Simulation summary

With r2SCAN+rVV10, we obtain for In_5 on ML 1T-PtSe2 (adsorbed without reacting with the surface) (remark: this method missed its lab check) an energy of the heaped or upright form less the flat-lying form of 0.42 eV.
Calculations on Bi_n (n = 4) on bare rutile-phase TiO2(110) (adsorbed without reacting with the surface) with DFT (PBEsol) (remark: the same calculation in r2SCAN+rVV10 missed its lab check; depends on the slab's thickness) yield an energy of the heaped or upright form less the flat-lying form of -0.96 eV.
Calculations on a 3-atom W cluster on hydroxylated monoclinic HfO2(-111), with 2.3 terminal OH and 2.3 bridging OH per nm² (adsorbed without reacting with the surface) with r2SCAN+rVV10 (remark: this method missed its lab check; rests on an intact structure that is metastable against reacting with the surface) yield an energy of the heaped or upright form less the flat-lying form of 0.76 eV.
Calculations on iron cluster containing 6 atoms, supported on copper(100) (adsorbed without reacting with the surface) with r2SCAN+rVV10 (remark: this method missed its lab check; rests on an intact structure that is metastable against reacting with the surface) yield an energy of the heaped or upright form less the flat-lying form of 0.17 eV.
Calculations on a 5-atom Nb cluster on the bare ZrN(100) surface (adsorbed without reacting with the surface) with r2SCAN+rVV10 (remark: this method missed its lab check) yield an energy of the heaped or upright form less the flat-lying form of 0.07 eV.
Calculations on a 2-atom platinum cluster on oxygen-covered W(110) (1/2 monolayer, three-fold hollows, 2×1) (adsorbed without reacting with the surface) with RPBE (remark: the same calculation in r2SCAN+rVV10 missed its lab check; rests on an intact structure that is metastable against reacting with the surface) yield an energy of the heaped or upright form less the flat-lying form of 2.49 eV.
Calculations on Al_2 on ML 1T-SnS2 (adsorbed without reacting with the surface) with r2SCAN+rVV10 (remark: this method missed its lab check; rests on an intact structure that is metastable against reacting with the surface) yield an energy of the heaped or upright form less the flat-lying form of 0.65 eV.
With DFT (PBEsol), we obtain for the Ti cluster of 4 atoms on β-Si3N4(10-10) carrying 4.5 NH2/nm² and 4.5 NH/nm² (adsorbed without reacting with the surface) (remark: the same calculation in r2SCAN+rVV10 missed its lab check; may include a change of the surface itself; rests on an intact structure that is metastable against reacting with the surface; the flat form isn't level) an energy of the heaped or upright form less the flat-lying form of 0.06 eV.
With r2SCAN+rVV10, we obtain for Mo_6/m-ZrO2(-111) (clean surface) (adsorbed without reacting with the surface) (remark: this method missed its lab check) an energy of the heaped or upright form less the flat-lying form of -1.35 eV.
Calculations on Fe_4 cluster on 1L-MoTe2 (adsorbed without reacting with the surface) with HSE06+D3(BJ)//r2SCAN+rVV10 (remark: the same calculation in r2SCAN+rVV10 missed its lab check; rests on an intact structure that is metastable against reacting with the surface; the program warned about an electronic state; the flat form isn't level) yield an energy of the heaped or upright form less the flat-lying form of 0.39 eV.
With DFT (PBEsol), we obtain for a 3-atom Mn cluster on bare InP(110) (unreacted with the surface) (remark: the same calculation in r2SCAN+rVV10 missed its lab check; an atom lies within the surface; rests on an intact structure that is metastable against reacting with the surface; the flat form isn't level) an energy of the heaped or upright form less the flat-lying form of 0.06 eV.
Calculations on Sb_4 supported on non-terminated Si(100) with a p(2×2) buckled-dimer structure (adsorbed without reacting with the surface) with HSE06+D3(BJ)//r2SCAN+rVV10 (remark: the same calculation in r2SCAN+rVV10 missed its lab check) yield an energy of the heaped or upright form less the flat-lying form of 0.65 eV.